{"compound": "Nb4C3N", "space_group": "#221", "method": "DFT (PBEsol)", "V/N [A^3/atom]": 10.9}
{"compound": "Co2LaYSi2", "space_group": "#99", "method": "PET-OMat-S (machine-learned potential)", "V/N [A^3/atom]": 19.1}